* bare tetragonal SrTiO3(001), SrO-ended, ordered monolayer of the thiol C6H6S (R-SH → RS* + H*, R = phenyl, H* on a surface anion), molecules packed at 2.2 per nm², 2 to a cell: optB88-vdW on rev-vdW-DF2 geometries (remark: not checked against measurements) monolayer formation energy per molecule from the uncoated substrate and the vapor (negative values favorable) -2.32 eV
* bare (111)-oriented palladium surface, ordered monolayer of the carboxylic acid C11H5F17O2 (R-COOH → RCOO* + ½ H2, R = 1H,1H,2H,2H-perfluorodecyl), molecules packed at 2.54 per nm², 1 to a cell: optB88-vdW on rev-vdW-DF2 geometries (remark: not checked against measurements; r2SCAN+rVV10's magnetism here may be an artefact; without spin, though the layer may be magnetic) monolayer formation energy per molecule from the uncoated substrate and the vapor (negative values favorable) -1.43 eV
* bare GaN(10-10), ordered monolayer of the phosphonic acid C6H6F9O3P (R-PO(OH)2 → RPO3H* + H*, R = 1H,1H,2H,2H-perfluorohexyl, H* on a surface anion), 2.03 molecules per nm², 1 per cell: r2SCAN+rVV10 on rev-vdW-DF2 geometries (remark: not checked against measurements; protons moved, so the layer isn't quite the equation's product) monolayer formation energy per molecule from the uncoated substrate and the vapor (negative values favorable) -6.10 eV
* bare TiN(100), ordered monolayer of the phosphonic acid C6H6F9O3P (R-PO(OH)2 → RPO3H* + ½ H2, R = 1H,1H,2H,2H-perfluorohexyl), 3.74 molecules per nm², 2 per cell: optB88-vdW on rev-vdW-DF2 geometries (remark: not checked against measurements) monolayer formation energy per molecule from the uncoated substrate and the vapor (negative values favorable) -3.97 eV
* uncoated rutile-phase TiO2(110), ordered monolayer of the sulfonic acid C6H6O3S (R-SO3H → RSO3* + H*, R = phenyl, H* on a surface anion), molecules packed at 5.23 per nm², 2 to a cell: optB88-vdW on rev-vdW-DF2 geometries (remark: not checked against measurements; sensitive to the slab's thickness; not every molecule is bonded to the surface; protons moved, so the layer isn't quite the equation's product) monolayer formation energy per molecule from the uncoated substrate and the vapor (negative values favorable) -1.96 eV
* clean NiAl(110), ordered monolayer of the thiol C11H24OS (R-SH → RS* + ½ H2, R = 11-hydroxyundecyl), molecules packed at 4.33 per nm², 1 to a cell: rev-vdW-DF2 (remark: not checked against measurements) monolayer formation energy per molecule from the uncoated substrate and the vapor (negative values favorable) -2.10 eV, monolayer formation energy per unit area from the uncoated surface and the gas (negative if favourable) -9.1 eV/nm², Φ_bare 4.95 eV
* bare (111)-oriented iridium surface, ordered monolayer of the amine C12H27N (R-NH2 → RNH2*, R = dodecyl), molecules packed at 4.49 per nm², 2 to a cell: optB88-vdW on rev-vdW-DF2 geometries (remark: not checked against measurements; a thicker slab probably binds a little more strongly) monolayer formation energy per molecule from the uncoated substrate and the vapor (negative values favorable) -2.38 eV
* bare rutile SnO2(110), ordered monolayer of the alcohol C8H18O (R-OH → RO* + H*, R = octyl, H* on a surface anion), 4.66 molecules per nm², 2 per cell: rev-vdW-DF2 (remark: not checked against measurements; sensitive to the slab's thickness; protons moved, so the layer isn't quite the equation's product) monolayer formation energy per molecule from the uncoated substrate and the vapor (negative values favorable) -1.88 eV, monolayer formation energy per unit area from the uncoated surface and the gas (negative if favourable) -8.8 eV/nm²